Calculated properties

transfer of one hydrogen atom from adsorbed MoO2(NH2)Cl2 to the Mo/N-terminated β-Mo2N(001) surface to leave adsorbed MoO2(NH)Cl2 by rev-vdW-DF2 (remark: this method missed its lab check) → barrier height from the adsorbed reactant to the transition state 1.63 eV
surface decomposition of SiHF3* to SiF3* + H* on the Si termination of tetragonal-phase WSi2(112) by r2SCAN+rVV10//rev-vdW-DF2 (remark: the same calculation in rev-vdW-DF2 missed its lab check) → barrier height from the adsorbed reactant to the transition state 0.63 eV, transition-state energy referenced to the vapor-phase reactant 0.36 eV
CCHCHCCHC* dissociation to CCHCHC* + CHC* on Si-terminated TiSi2 (C54) (111) by r2SCAN+rVV10//rev-vdW-DF2 (remark: the same calculation in rev-vdW-DF2 missed its lab check; the surface itself rearranges) → barrier height from the adsorbed reactant to the transition state 2.13 eV
C6H6* → c-[CCHCHCHCHCH]* + H* step on the Rh(211) slab by r2SCAN+rVV10//rev-vdW-DF2 (remark: the same calculation in rev-vdW-DF2 missed its lab check; the slab's lower magnetic state isn't used) → barrier height from the adsorbed reactant to the transition state 0.78 eV, transition-state energy referenced to the vapor-phase reactant -2.17 eV
Br atom transfer from adsorbed TaBr3 to the Si-terminated TaSi2(10-12) surface, leaving TaBr2* by optB88-vdW//rev-vdW-DF2 (remark: the same calculation in rev-vdW-DF2 missed its lab check; the surface itself rearranges) → barrier height from the adsorbed reactant to the transition state 0.31 eV
CHNH2* → NH2* + CH* on TiSi(210) (Si-term., b < c < a) by RPBE//rev-vdW-DF2 → barrier height from the adsorbed reactant to the transition state 1.05 eV
the reaction SiH2I* → SiH2* + I* on Si-terminated tetragonal MoSi2(112) by rev-vdW-DF2 (remark: this method missed its lab check) → barrier height from the adsorbed reactant to the transition state 0.36 eV
CH2CNHC(ads) → CH2CNC(ads) + H(ads) on the Ni(111) surface by rev-vdW-DF2 (remark: this method missed its lab check) → barrier height from the adsorbed reactant to the transition state 1.18 eV
the reaction NO* → N* + O* on Sc/Si-terminated ScSi(010) (axes c < a < b) by r2SCAN+rVV10//rev-vdW-DF2 (remark: the same calculation in rev-vdW-DF2 missed its lab check) → barrier height from the adsorbed reactant to the transition state 0.01 eV
the reaction SiI2OH* → SiI2* + OH* on Si-terminated Mo3Si(110) by r2SCAN+rVV10//rev-vdW-DF2 (remark: the same calculation in rev-vdW-DF2 missed its lab check) → barrier height from the adsorbed reactant to the transition state 1.05 eV
reaction CH3OH* → CH3* + OH* on Ru(0001) precovered with 1.3 (EtCp) per nm², supercell area of 1.59 nm² by optB88-vdW//rev-vdW-DF2 (remark: the same calculation in rev-vdW-DF2 missed its lab check on clean surfaces' barriers; only an estimate, as no saddle converged) → barrier height from the adsorbed reactant to the transition state 1.40 eV, activation energy of the reverse reaction from the separately adsorbed products 2.17 eV, transition-state energy referenced to the vapor-phase reactant 0.71 eV
Ni(CH2CHCH2)(ads) → Ni(CH2CCH2)(ads) + H(ads) on Ni-terminated δ-Ni2Si(100) (axes b < a < c) by RPBE//rev-vdW-DF2 (remark: the barrier may be too low, as DFT didn't follow the whole path) → barrier height from the adsorbed reactant to the transition state 1.07 eV
CH3C(CH)CH2* → CH3C(CH)CH* + H* on Al/Ni-terminated NiAl(110) by optB88-vdW//rev-vdW-DF2 (remark: the same calculation in rev-vdW-DF2 missed its lab check) → barrier height from the adsorbed reactant to the transition state 0.67 eV
the reaction CN* → C* + N* on Ir(211) by r2SCAN+rVV10//rev-vdW-DF2 (remark: the same calculation in rev-vdW-DF2 missed its lab check) → barrier height from the adsorbed reactant to the transition state 1.20 eV
reaction Al(iPr-amd)Cl2* → Al(iPr-amd)Cl* + Cl* on Al-terminated θ-CuAl2(001), iPr-amd: N,N'-diisopropylacetamidinate by rev-vdW-DF2 (remark: this method missed its lab check) → barrier height from the adsorbed reactant to the transition state 0.32 eV, transition-state energy referenced to the vapor-phase reactant -0.98 eV
the reaction MoI2* → MoI* + I* on Mo(110) precovered with 6.2 O per nm², 1.12 nm² cell by RPBE//rev-vdW-DF2 (remark: the layer rearranges into a higher form than its reference, and a lower one may exist) → barrier height from the adsorbed reactant to the transition state 0.45 eV, activation energy of the reverse reaction from the separately adsorbed products 0.00 eV, ΔE_a,app (covered − clean), with gas-phase reference states 1.40 eV
AlH(CH3)2* → Al(CH3)2* + H* on Al/Co-terminated CoAl(110) by optB88-vdW//rev-vdW-DF2 (remark: the same calculation in rev-vdW-DF2 missed its lab check; it probably has a faster way to split) → barrier height from the adsorbed reactant to the transition state 0.04 eV, transition-state energy referenced to the vapor-phase reactant -2.44 eV
splitting of CHOH* into CH* and OH* on the NbSi2(10-12) surface with silicon as the outermost layer by optB88-vdW//rev-vdW-DF2 (remark: the same calculation in rev-vdW-DF2 missed its lab check; the surface itself rearranges) → barrier height from the adsorbed reactant to the transition state 0.58 eV
transfer of one CH3C(CH2)CH3 ligand from adsorbed Ir(CH3C(CH2)CH3)F5 onto the Al/Ir-terminated IrAl(110) surface to leave adsorbed IrF5 by RPBE//rev-vdW-DF2 (remark: the path may rise further; only an estimate, as no saddle converged) → barrier height from the adsorbed reactant to the transition state 0.25 eV
the reaction Ta(N(CH3)2)(NH3)* → Ta(NH3)* + N(CH3)2* on N-terminated ε-TaN(10-11) by RPBE//rev-vdW-DF2 → barrier height from the adsorbed reactant to the transition state 0.91 eV
reaction ZrBr4* → ZrBr3* + Br* on Si-terminated ZrSi2(021) (axes c < a < b) by r2SCAN+rVV10//rev-vdW-DF2 (remark: the same calculation in rev-vdW-DF2 missed its lab check) → barrier height from the adsorbed reactant to the transition state 0.23 eV, transition-state energy referenced to the vapor-phase reactant -1.50 eV
the reaction CH3CH2CH3* → CH3CHCH3* + H* on Al-terminated Al3Ti(110) by optB88-vdW//rev-vdW-DF2 (remark: the same calculation in rev-vdW-DF2 missed its lab check) → barrier height from the adsorbed reactant to the transition state 1.59 eV, transition-state energy referenced to the vapor-phase reactant 1.26 eV
the reaction SiF2CH3* → SiFCH3* + F* on Si-terminated MnP-type RhSi(011) (axes b < a < c) by RPBE//rev-vdW-DF2 (remark: the saddle has no imaginary mode on a rigid slab) → barrier height from the adsorbed reactant to the transition state 0.06 eV
CH2OH(ads) → HCHO(ads) + H(ads) on the Pt(111) surface by r2SCAN+rVV10//rev-vdW-DF2 (remark: the same calculation in rev-vdW-DF2 missed its lab check) → barrier height from the adsorbed reactant to the transition state 0.74 eV
the reaction Al(N(CH3)2)Br* → Al(N(CH3)2)* + Br* on Al-terminated γ-TiAl(110) by optB88-vdW//rev-vdW-DF2 (remark: the same calculation in rev-vdW-DF2 missed its lab check; the top lies below the separated reactants or products) → barrier height from the adsorbed reactant to the transition state 0.75 eV
CHNH* → HCN* + H* on the Ni/Si-terminated NiSi(010) surface (lattice parameters b < a < c) by r2SCAN+rVV10//rev-vdW-DF2 (remark: the same calculation in rev-vdW-DF2 missed its lab check) → barrier height from the adsorbed reactant to the transition state 1.30 eV
the reaction AlH2(acac)* → AlH(acac)* + H* on Al-terminated RuAl(100), acac: acetylacetonate by r2SCAN+rVV10//rev-vdW-DF2 (remark: the same calculation in rev-vdW-DF2 missed its lab check) → barrier height from the adsorbed reactant to the transition state 0.80 eV, transition-state energy referenced to the vapor-phase reactant -2.26 eV
CH3CCHC* → CH2CCHC* + H* on Co/Si-terminated CoSi(100) by r2SCAN+rVV10//rev-vdW-DF2 (remark: the same calculation in rev-vdW-DF2 missed its lab check; the slab's lower magnetic state isn't used) → barrier height from the adsorbed reactant to the transition state 0.79 eV
CH3C(CH)CH2(a) → CH3CCH2(a) + CH(a), TiN(100), N/Ti termination by RPBE//rev-vdW-DF2 → barrier height from the adsorbed reactant to the transition state 1.97 eV
H atom transfer from adsorbed (CH3)3CNH2 to the Al-terminated Al3Ta(110) surface, leaving (CH3)3CNH* by RPBE//rev-vdW-DF2 → barrier height from the adsorbed reactant to the transition state 1.29 eV, transition-state energy referenced to the vapor-phase reactant 0.85 eV
reaction CHNH2(a) → CHNH(a) + H(a) on IrSi(011), Si termination, b < a < c axis convention by r2SCAN+rVV10//rev-vdW-DF2 (remark: the same calculation in rev-vdW-DF2 missed its lab check) → barrier height from the adsorbed reactant to the transition state 0.78 eV
the reaction AlH2(iPr-amd)* → AlH(iPr-amd)* + H* on Co(0001), iPr-amd: N,N'-diisopropylacetamidinate by optB88-vdW//rev-vdW-DF2 (remark: the same calculation in rev-vdW-DF2 missed its lab check; the top lies below the separated reactants or products) → barrier height from the adsorbed reactant to the transition state 0.04 eV, transition-state energy referenced to the vapor-phase reactant -2.10 eV